DFT results

formula; space group; case; functional; mean atomic volume [Å3/atom]
AlGa2InO6; Cm, #8; under uniaxial strain of -3% in the [100] direction; SevenNet-l3i5 (machine-learned potential); 11.3
CsPbSnI5; Fmmm; -; PET-OMAD-S (machine-learned potential); 39.0
InScN2; P4/mmm, #123; under uniaxial strain of -0.75% in the [001] direction; PET-OMat-S+D3(BJ) (machine-learned potential); 12.0
Mo2W3Ta; Cm, #8; -; r2SCAN meta-GGA; 16.2